DFT results

PBE run on zincblende InP, (110) face, slab thickness = 4.2 Å finished: surface energy = 0.47 J/m2; vs observed: surface energy 0.86 J/m² ((110) face, fracture surface energy)